Simulation summary

Lu1 O14 Sc5 Ta2 [C2]; DFT (PBE); directionally averaged hole effective mass (harmonic mean) 1.845 m_0
Cd1 Hg2 Mg2 S5 [I-4m2]; PBE+D3; directionally averaged hole effective mass (harmonic mean) 0.384 m_0; arithmetic mean of the Voigt and Reuss shear moduli 14.28 GPa; VRH Young's modulus 39.65 GPa; second-order elastic constant C11 85.44 GPa; second-order elastic constant C12 41.53 GPa
SnSi3C4 [P-43m]; DFT (PBEsol); directionally averaged hole effective mass (harmonic mean) 0.596 m_0
S3 Sb4 Se1 Te2 [Pm]; r2SCAN meta-GGA; directionally averaged hole effective mass (harmonic mean) 0.625 m_0